First-principles data

α-Al2O3 (space group R-3c), Zr on Al's site next to interstitial H, charge -2, spin 1, about C3 symmetry, nucleus: Al with 6 O at 1.81 to 1.99 Å, 3.64 Å from the atom with the most spin, mean of 3 alike by DD-PBE0 on HSE06 geometries (remark: the isotropic part lacks core polarization) -> ²⁷Al Fermi contact coupling A_iso 9.67 MHz, axial part b of the aluminum-27 hyperfine interaction (A∥ = A_iso + 2b) 0.56 MHz
wurtzite AlN (space group P63mc), Hf on Al's site next to O on N's site, charge -1, spin 1/2, about Cs symmetry, nucleus: Al with 4 N at 1.88 to 1.89 Å, 5.32 Å from the atom with the most spin, mean of 2 alike by HSE06 (remark: the isotropic part lacks core polarization) -> ²⁷Al Fermi contact coupling A_iso 19.2 MHz, axial part b of the aluminum-27 hyperfine interaction (A∥ = A_iso + 2b) 1.25 MHz